| Formula | Case | Functional | Remark | Oxygen-17 quadrupolar coupling C_Q [MHz] |
|---|---|---|---|---|
| low-density amorphous InGaZnO4 (5.53 g/cm³) | O atom (bonded to 1 In, 1 Ga and 2 Zn; 3.08 Å from the defect) at an O vacancy holding two H (charge +2; as one H on metal and a hydroxyl; the missing O was bonded to 2 In, 1 Ga and 1 Zn; nearest metals Ga at 1.7 Å, Zn at 2.0 Å, In at 2.6 Å, In at 2.9 Å and Ga at 3.1 Å) | LAK on r²SCAN geometries | such values missed their lab check; a learned potential made the glass; the sign means little, as η is near 1 | -1.39 |